{"compound": "S-doped GaAs (F-43m, 3.4×10²⁰ cm⁻³, 1.56% of As sites substituted)", "system": "periodic array of neutral dopants, at the undoped r2SCAN lattice, no spin-orbit coupling", "method": "TASK on r2SCAN geometries", "remark": "not checked against measurements", "no. of mobile electrons per dopant atom": 1}